Simulation summary

| formula | symmetry | case | theory | result | measured |
|---|---|---|---|---|---|
| YAgGe | P-62m | -3% uniaxial strain along [11-20], other dimensions held | PET-OMat-S (machine-learned potential) | elastic strain energy 8.334 meV per atom; stress along the uniaxial loading direction (positive for tension) -4.395 GPa | - |
| WC-type NbN | - | - | PBEsol | formation energy from the elements -1.59 eV per atom | NbN (phase not stated): formation enthalpy -59 kcal/mol (298 K) |
| YC6 | Pm-3m | - | rSCAN | formation energy from the elements 2.09 eV per atom | - |
| GaS | - | 2D form | PBE | valence band maximum below the vacuum level 6.27 eV | - |